ferroelectric Pca2_1 Hf$_{0.5}$Zr$_{0.5}$O$_2$(001) film sandwiched between W(110) electrodes under short-circuit conditions, 8 cation planes thick, ordered alloy, bcc W strained to fit the film, abrupt single-domain model, polarization counted from cubic fluorite, with 1/2 O added and 1/2 H added for each outermost cation at its top interface, polarized toward the top interface, at the interface that the polarization points toward by r2SCAN+rVV10 (remark: not checked against measurements) -> maximum height of the film's O atoms above its outermost cation plane 1.45 Å
ferroelectric Pca2_1 Hf$_{0.5}$Zr$_{0.5}$O$_2$(111) film sandwiched between Ru(0001) electrodes under short-circuit conditions, 6 cation planes thick, ordered alloy, hcp Ru strained to fit the film, abrupt single-domain model, polarization counted from cubic fluorite, with 1/2 O removed and 1/2 F added for each outermost cation at its top interface, polarized away from the top interface, at the interface that the polarization points away from by r2SCAN+rVV10 (remark: not checked against measurements) -> maximum height of the film's O atoms above its outermost cation plane 0.80 Å